{"formula": "BrI2OW (001) surface", "sg": "C2/m, no. 12", "xc": "DFT (r2SCAN)", "surface energy [J/m2]": 0.04}